| crystal | space group | system | functional | remark | result |
|---|---|---|---|---|---|
| AlN(0001) with three NH2 and one NH3 per four surface Al atoms (one adsorbate on each) | - | band of the rock of NH2 bonded to Al (the 3rd highest in wavenumber of 3 such; 2 modes per cell), lateral cell size 1.0 nm² | PBEsol | not checked against measurements; the slab has an unscreened polarization field; rough, from few k-points | IR intensity per cell summed over both in-plane directions 460 km/mol |
| third transition state in the aqueous cleavage of the Zn-O bond of Zn(OH)(H2O)2-OIn(OH)2(H2O) (a cluster model of an oxide of In, Ga, Zn or Sn, such as IGZO or ITO) by HF2⁻ | - | 3 further explicit waters, etchant at 1 mol/L, a path on which the metal first binds the new group; at this point: Zn-O breaks | B3LYP-D4/C-PCM | - | Zn–O_LG distance (LG: leaving group) 2.938 Å; absolute value of the imaginary frequency 86 cm-1 |
| gas-phase ion-pair formation e⁻ + MeCH=NH → CH3CNH⁺ + H⁻ + e⁻ | - | parent molecule: ethanimine | PBE0-D3(BJ)//ωB97X-D3(BJ) | not checked against measurements | reaction threshold energy from thermochemistry at 0 K 9.63 eV |
| gas-phase ion-pair formation e⁻ + WOCl4(SMe2) → WOCl4⁻ + Me2S⁺ + e⁻ | - | - | ωB97M-V//ωB97X-D3(BJ) | not checked against measurements | reaction threshold energy from thermochemistry at 0 K 5.45 eV |
| Al3Sc | Pm-3m | randomly distributed Al_Sc substitutional defects, concentration 48% on the scandium sublattice, 12.0 per 100 sites overall | PBEsol | - | r.m.s. atomic displacement √⟨u²⟩ relative to the lattice sites 0.05 Å; largest principal strain against the perfect crystal at equal volume (in any cell, uncertain by up to 2 points) 0.3 % |
| HCHO* → HCO* + H* on Pt(111) | - | - | rev-vdW-DF2 | not checked against measurements | reaction energy at infinite separation of the adsorbed species -0.70 eV |
| MoSi2(110) surface step SiH2F2(a) → SiH2F(a) + F(a) (tetragonal phase, Mo/Si-terminated) | - | - | rev-vdW-DF2 | this method missed its lab check; it probably has a faster way to split | Ea from the adsorbed reactant 0.78 eV; saddle-point energy with respect to the gaseous reactant -0.47 eV |
| c-Si | - | interstitial Os, charge +1, spin 1/2, about D2d symmetry, nucleus: Si with 4 Si at 2.33 to 2.36 Å, 4.79 Å from the atom with the most spin, mean of 4 alike | r2SCAN on HSE06 geometries | sensitive to the k-mesh; the isotropic part lacks core polarization | ²⁹Si isotropic hf coupling (Axx + Ayy + Azz)/3 4.50 MHz; b(²⁹Si) (A∥ = a + 2b) 0.40 MHz |
| amorphous InGaO_x (In/Ga = 2/1) | - | O atom (bonded to 3 In and 1 Ga; 3.51 Å from the defect) at an O vacancy holding one H (charge +1; as H on metal; the missing O was bonded to 1 In and 2 Ga; nearest metals Ga at 2.1 Å, Ga at 2.5 Å, In at 3.1 Å, Ga at 3.2 Å and Ga at 3.6 Å) | HSE06 on r2SCAN geometries | such values missed their lab check; a learned potential made the glass | ¹⁷O quadrupole coupling C_Q (eQV_zz/h) 3.40 MHz |
| gaseous RhH2F | - | name: fluorodihydridorhodium | ωB97X-D3(BJ) | a species has a lower, rearranged form | distance from central Rh to ligand H 1.501 Å; d(Rh–F) 1.858 Å; angle between the Rh–F and Rh–H bonds 98 deg; θ_H-Rh-H 82 deg |
| outdiffusion of hydrogen at the PtSi(011) surface with Si termination | - | axes b < a < c, 1.3 H atoms/nm², from its most stable site up to 2.37 Å deep to that on the surface | RPBE on rescaled rev-vdW-DF2 geometries | not checked against measurements; a host atom moved far off its site | effective barrier for the overall process, ZPE not included 0.47 eV |
| reaction [Fe(H2O)6]³⁺ + C2H6O2 ⇌ [Fe(C2H6O2)(H2O)4]³⁺ + 2 H2O in aqueous solution | - | ligand, in any protonation state: ethylene glycol | PBE0-D3(BJ)/SMD//B3LYP-D4 with no outer waters | the same calculation in ωB97M-V/SMD missed its lab check; the method's mean absolute error on like measurements is 8.8 log units | binding constant expressed as log10 K at 25 °C 0.6 |
| monoclinic ZrO2 | - | interstitial H neighboring interstitial H, charge +1, spin 1/2, about C1 symmetry, nucleus: Zr with 7 O at 2.04 to 2.32 Å, 4.0 Å from the atom with the most spin | r2SCAN on HSE06 geometries | hardly checked against measurements for such a metal; this charge is never the stable one; the orbital term is left out, and may be large; the isotropic part lacks core polarization; in a test radical the isotropic part was over 25% off the all-electron value | Zr-91 spin-dipolar hyperfine constant A_dip (A∥ = A_iso + 2A_dip) 0.94 MHz |
| water impurity in amorphous In2O3 (one extra H2O, in molecular form or as two OH groups) | - | at a site beside a void where it rests at charge 0 as two hydroxyls, with O bonded to In at 2.16 Å, In at 2.29 Å, In at 2.31 Å, and O bonded to In at 2.12 Å, In at 2.24 Å, In at 2.63 Å, Fermi level at the conduction band minimum, against water vapour | HSE06 | a learned potential made the glass; not checked against measurements, and a related check on crystals missed; without dispersion; one site in one model | E_f (q = 0) -1.47 eV |
| C | Fd-3m | substitutional Cl atom, +2 charge state with 1 unpaired e⁻, excluding scattering by free carriers | r2SCAN + T-matrix and Boltzmann transport | this method missed its lab check on dopants that give free carriers; leaves out scattering by the defect's spin or reorientation | lattice thermal conductivity at room temperature for a defect concentration of 1 × 10¹⁷ cm⁻³ 2320 W/m-K; κL at room temperature with 1 × 10¹⁸ defects/cm³ 2140 W/m-K; phonon thermal conductivity at room temperature and a defect density of 1 × 10¹⁹ cm⁻³ 1410 W/m-K; lattice heat conductivity for 1 × 10²⁰ defects per cubic centimetre at room temperature 536 W/m-K |
| gas-phase reaction GaH3(OH2) → GaH3 + H2O | - | - | PBE0-D3(BJ) | this method missed its lab check | BDE at 298 K 47.4 kJ/mol; ΔS(298 K, 1 bar) for the reaction 109 J/(mol K) |
| acid dissociation [Co(C2H7NO)(H2O)4]²⁺ ⇌ [Co(C2H7NO)(OH)(H2O)3]⁺ + H⁺ in water | - | ligand, in any protonation state: ethanolamine | ωB97M-V/C-PCM//B3LYP-D4 with no outer waters and a literature proton hydration energy | the same calculation in ωB97M-V/SMD missed its lab check | −log Ka at 25 °C 7.4 |
| gaseous Ga(PH3) | - | name: (phosphine)gallium | ωB97X-D3(BJ) | - | ZPVE 0.692 eV; lowest harmonic vibrational wavenumber 155 cm-1; highest harmonic vibrational frequency 2486 cm-1 |
| HfCl4 on an otherwise clean Ta(110) surface | - | 0.81 intact molecules per nm² | r2SCAN+rVV10 | partly dissociated, with a bond stretched by over 18% | shortest Hf-Ta bond length between adsorbate and surface 2.76 Å; shortest Cl-Ta bond length between adsorbate and surface 2.59 Å; maximum change in Hf–Cl bond length upon adsorption 0.532 Å |
| Mo(CO)6(ads) → Mo(CO)5(ads) + CO(ads) on Mo(111) | - | - | rev-vdW-DF2 | this method missed its lab check | Ea from the adsorbed reactant 0.09 eV; saddle-point energy with respect to the gaseous reactant -4.33 eV |
| zinc-blende AlSb | - | Cl incorporated on the Sb sublattice, growth conditions chosen to minimise the dopant's formation energy, chemical potentials of -2.47 eV (Cl) and -0.48 eV (Sb) referenced to the elements | r2SCAN+rVV10 with HSE06 band edges | not checked against measurements | formation energy E_f of the defect with charge +2 for a Fermi level at the top of the valence band 1.29 eV; formation energy E_f of the defect with charge +1 for a Fermi level at the top of the valence band 2.18 eV; formation energy E_f of the defect with charge 0 for a Fermi level at the top of the valence band 2.74 eV; formation energy E_f of the defect with charge -1 for a Fermi level at the top of the valence band 4.44 eV; formation energy E_f of the defect with charge -2 for a Fermi level at the top of the valence band 5.85 eV; formation energy E_f of the defect with charge -3 for a Fermi level at the top of the valence band 8.02 eV |
| 3C-SiC (F-43m) with Al on 0.926% of the Si sites (4.5×10²⁰ cm⁻³) | - | periodic array of neutral dopants, at the undoped r2SCAN lattice, no spin-orbit coupling | r2SCAN | not checked against measurements | M_rms·V_cell for dopant scattering of holes (q = 0.48 Å⁻¹, states 0.05 eV from Ev) 51 eV Å³ |
| gas-phase dissociation SnCp(OH)⁻ (rearranged) → SnCp + OH⁻ | - | - | ωB97M-V//ωB97X-D3(BJ) | not checked against measurements | D(0 K) 2.84 eV |
| CH2CHC(O)CHCHCHC* → CH2CHC(O)CHCCHC* + H* on Rh(111) | - | - | rev-vdW-DF2 | not checked against measurements | reaction energy at infinite separation of the adsorbed species 0.07 eV |